formula	symmetry	case	method	result
tetragonal LaNi2Si2	I4/mmm	-	PBEsol+SOC	DOS near E_F (about ±0.4 eV) 0.808 states/eV per atom
orthorhombic Ni2In3Sn	Fmm2	-	r²SCAN+rVV10	DOS near E_F (about ±0.4 eV) 0.464 states/eV per atom
monoclinic CrBiO4	C2/c	-	DFT-LDA	DOS near E_F (about ±0.4 eV) 0.361 states/eV per atom; spin polarization around the Fermi energy 77.43 %; highest spin moment of any atom 0.964 μB
1T-PtSe2	P-3m1	-	rVV10	DOS near E_F (about ±0.4 eV) 0.285 states/eV per atom; highest Γ-point phonon frequency of the simulation cell 206.5 cm-1
Ti3RuAl2	P4/mmm	-	r2SCAN meta-GGA	DOS near E_F (about ±0.4 eV) 0.816 states/eV per atom; highest Γ-point phonon frequency of the simulation cell 344.0 cm-1
Nb3Si2	P4/mbm	-	r²SCAN+D3(BJ)	DOS near E_F (about ±0.4 eV) 0.533 states/eV per atom
tetragonal Y6Pd2LiAg3	I4mm	-	DFT-LDA	DOS near E_F (about ±0.4 eV) 0.773 states/eV per atom
monoclinic Cu2PbSTeSe	P2_1	-	AM05	DOS near E_F (about ±0.4 eV) 0.684 states/eV per atom
tetragonal ordered Nb2Te0.75Se0.25	I4mm	-	r²SCAN+D3(BJ)	DOS near E_F (about ±0.4 eV) 0.581 states/eV per atom; highest Γ-point phonon frequency of the simulation cell 254.4 cm-1; ΔE_mix vs. P4/nmm Nb2Se and P4/nmm Nb2Te 2.983 meV/atom
tetragonal Pd4S	P-42_1c	-	r²SCAN+SOC	DOS near E_F (about ±0.4 eV) 0.577 states/eV per atom
tetragonal AuAl	P4/nmm	-	WC	DOS near E_F (about ±0.4 eV) 0.276 states/eV per atom
tetragonal MgCd2Ir2Ag	I4mm	-	DFT-LDA	DOS near E_F (about ±0.4 eV) 0.506 states/eV per atom
1T-PdS2	P-3m1	-	r²SCAN+rVV10	DOS near E_F (about ±0.4 eV) 0.302 states/eV per atom
monoclinic ordered Pd4Sn0.5Ge0.5	C2/m	-	HISS	DOS near E_F (about ±0.4 eV) 0.272 states/eV per atom; ΔE_mix vs. Cmmm Pd4Sn and Cmmm Pd4Ge 12.19 meV/atom
tetragonal ordered CoNiAs0.25P0.75	I4mm	at a pressure of 2.5 GPa	r²SCAN+SOC	DOS near E_F (about ±0.4 eV) 0.348 states/eV per atom
monoclinic Pb3Zn2HgTe6	C2/m	fixed Pb3Sn2HgTe6 cell	DFT (PBEsol)	DOS near E_F (about ±0.4 eV) 0.266 states/eV per atom